Calculated properties

CuAu-ordered AlGaAs₂ in P4̄m2, #115, (001) biaxial strain, ε = -1.5%
functional: LDA
hole mass (harmonic mean over directions): 0.160 m_e
energy relative to the unstrained cell: 3.763 meV/atom
mean in-plane stress, positive in tension: -1.847 GPa

TiHfPb₂O₆ in I4mm, #107
functional: PBEsol
hole mass (harmonic mean over directions): 0.498 m_e

CuLi₂TeS₃I in Cm, #8, ε_biax = +2% in the (010) plane, all other strains zero
functional: GLLB-SC
hole mass (harmonic mean over directions): 0.770 m_e

AlScCu₂O₄ in C2/m, #12
functional: PBE
remark: doubtful
hole mass (harmonic mean over directions): 5.740 m_e

BiBr in C2/m, #12
functional: LDA
remark: doubtful: the gap is so narrow that the bands may be inverted
hole mass (harmonic mean over directions): 0.310 m_e

HfZr2SiO8 in R-3m, on the lattice of HfZr2TiO8
functional: PBEsol
hole mass (harmonic mean over directions): 1.300 m_e

PbRb₂GeO₄ in C2, #5, keeping the Cs₂PbGeO₄ lattice
functional: mBJ
remark: doubtful
hole mass (harmonic mean over directions): 7.699 m_e

CrYO₃ in Pnma, #62, (100) biaxial strain, ε = +2%
functional: r²SCAN
remark: not the ground state; doubtful
hole mass (harmonic mean over directions): 2.671 m_e

Ca₃PCl₃ in Pm3̄m, #221
functional: r²SCAN
hole mass (harmonic mean over directions): 0.481 m_e

Ga₃AsP₂O₁₂ in C2, #5, (001) biaxial strain, ε = +0.8%
functional: PBEsol
remark: doubtful
hole mass (harmonic mean over directions): 3.704 m_e

InPS2Te2 in C2
functional: PBE+D3(BJ)
remark: doubtful: the gap is so narrow that the bands may be inverted
hole mass (harmonic mean over directions): 0.626 m_e

ZnCdMgTe₃ in P3m1, #156
functional: PBE
hole mass (harmonic mean over directions): 0.236 m_e

Pb6SeS2Te3 in P31m
functional: PBE+rVV10L
hole mass (harmonic mean over directions): 0.518 m_e

Mg₅Se₄Te in I4̄m2, #119
functional: PBEsol
hole mass (harmonic mean over directions): 0.701 m_e
shear modulus (Hill average): 14.10 GPa
Young's modulus (Hill average): 38.33 GPa
elastic constant C11: 69.64 GPa
elastic constant C12: 27.49 GPa

orthorhombic TaLaO₄
functional: LDA
remark: doubtful
hole mass (harmonic mean over directions): 2.043 m_e

Li4Ti2SiGeO10 in P-4m2
functional: r²SCAN
hole mass (harmonic mean over directions): 1.553 m_e